According to r2SCAN+rVV10, chlorotrimethylsilane adsorbed on amorphous Si3N4, surface groups: 4.3 NH2/nm² + 4.3 NH/nm² (1.16 nm² of surface per supercell) (remark: one patch of a glass that a learned potential made; the slab has a lower form) has a minimum Cl(molecule)–H(surface) distance of 2.70 angstrom and a net Bader charge of the adsorbed molecule of 0.00 e.